First-principles data

SrPdAg4 [P-6m2], -3% biaxial strain in the (10-10) plane, other dimensions held by GGA-PBEsol → lowest optical phonon at the zone centre (negative if imaginary) 50.28 cm⁻¹
Ag2GaBSSe3 [P1], +1% biaxial strain in the (001) plane by GGA-PBEsol → lowest optical phonon at the zone centre (negative if imaginary) 36.16 cm⁻¹